Al₂MnGe (#63), ISPIN = 1 | MS1 (remark: doubtful: it relaxed to a cell whose proportions differ from the given one's by over 8%) | N(E) within ~0.4 eV of EF 0.534 states/eV per atom | energy relative to the FM-initialized state 151.9 meV per Mn atom
WReS₃Se (#156) | optB86b-vdW | N(E) within ~0.4 eV of EF 0.489 states/eV per atom | degree of spin polarisation around EF 10.10 % | maximum atom-resolved spin moment 0.325 μ_B
Cd₇Ir₃ (#229), -1% (111) biaxial strain | DFT (PBEsol) | N(E) within ~0.4 eV of EF 0.501 states/eV per atom | strain energy 0.888 meV atom⁻¹ | ⟨σ∥⟩ (tension positive) -0.766 GPa
Zr3InN2 (P63/mmc), at 16 GPa | HSE06 hybrid DFT | N(E) within ~0.4 eV of EF 0.371 states/eV per atom